Calculated properties

With diffusion Monte Carlo on cohesion (with LDA's fixed nodes, against r²SCAN), we obtain for Y2ScZrO5N (space group P31m) a DMC correction to the cohesive energy of 0.04 eV/atom.
Calculations on SiNF (space group Pca21, no. 29) with diffusion Monte Carlo on cohesion (with LDA's fixed nodes, against r²SCAN) yield a DMC correction to the cohesive energy of 0.06 eV/atom.
Calculations on (ClO2F)2·HF (space group P1, no. 1) with diffusion Monte Carlo on cohesion (with LDA's fixed nodes, against r²SCAN+rVV10) yield a DMC correction to the cohesive energy of -0.23 eV/atom.
With diffusion Monte Carlo on cohesion (with LDA's fixed nodes, against r²SCAN), we obtain for LiBe2BO4 (space group Pmn21, no. 31) a DMC correction to the cohesive energy of -0.07 eV/atom.
Calculations on Al2CO (space group Pna21, no. 33) with diffusion Monte Carlo on cohesion (with LDA's fixed nodes, against r²SCAN) yield a DMC correction to the cohesive energy of -0.04 eV/atom.
Calculations on MgSc2S4 thiospinel with diffusion Monte Carlo on cohesion (with LDA's fixed nodes, against r²SCAN) yield a DMC correction to the cohesive energy of -0.14 eV/atom.
Calculations on Ba3(BO3)2 (space group R-3c, no. 167) with diffusion Monte Carlo on cohesion (with LDA's fixed nodes, against r²SCAN) yield a DMC correction to the cohesive energy of -0.11 eV/atom.
With diffusion Monte Carlo on cohesion (with LDA's fixed nodes, against r²SCAN+rVV10), we obtain for BaBeSiO4 (space group P63, no. 173) a DMC correction to the cohesive energy of -0.15 eV/atom.
With diffusion Monte Carlo on cohesion (with LDA's fixed nodes, against r²SCAN), we obtain for BeSiAsP (space group Cc, no. 9) a DMC correction to the cohesive energy of -0.11 eV/atom.
Calculations on TeO2 (space group Pbcn, no. 60) with diffusion Monte Carlo on cohesion (with LDA's fixed nodes, against r²SCAN) yield a DMC correction to the cohesive energy of -0.24 eV/atom.
With diffusion Monte Carlo on cohesion (with LDA's fixed nodes, against r²SCAN), we obtain for tetragonal BaCN2 a DMC correction to the cohesive energy of -0.06 eV/atom.
With diffusion Monte Carlo on cohesion (with LDA's fixed nodes, against r²SCAN), we obtain for LiAlH4 (space group P21/c) a DMC correction to the cohesive energy of 0.01 eV/atom.
With diffusion Monte Carlo on cohesion (with LDA's fixed nodes, against r²SCAN), we obtain for Cs26B2P6Te7 (space group P-3, no. 147) a DMC correction to the cohesive energy of 0.00 eV/atom.
With diffusion Monte Carlo on cohesion (with LDA's fixed nodes, against r²SCAN), we obtain for CaFe2O4-type MgAl2O4 a DMC correction to the cohesive energy of -0.06 eV/atom.
With diffusion Monte Carlo on cohesion (with LDA's fixed nodes, against r²SCAN+rVV10), we obtain for C3H (space group R-3m, no. 166) a DMC correction to the cohesive energy of -0.01 eV/atom.
Calculations on spinel Mg2SiO4 with diffusion Monte Carlo on cohesion (with LDA's fixed nodes, against r²SCAN+rVV10) yield a DMC correction to the cohesive energy of -0.18 eV/atom.